DFT results

## Ca4SnPbO8 [P2/m]
r2SCAN+rVV10 results
V/N: 13.3 Å³ per atom

## (110)-oriented fcc platinum surface, film thickness 9.7 Å
RPBE+SOC results
remark: doubtful: it includes the strain energy of another functional's geometry
specific surface energy: 1.62 J/m²
experiment: Pt (Fm-3m): mean surface energy = 2.28 J/m² (polycrystal)

## (112̄0)-oriented As₂CaGa₂ surface [#166], film thickness 4.0 Å
PBEsol results
EA: 3.07 eV

## (010)-oriented AgTeTl surface [#62], film thickness 4.9 Å
HSE06@PBE results
remark: doubtful: the cells may differ in a second way, such as a distortion that only some of them made, so their differences needn't come from the stated change
calculated lowest direct bandgap: 1.103 eV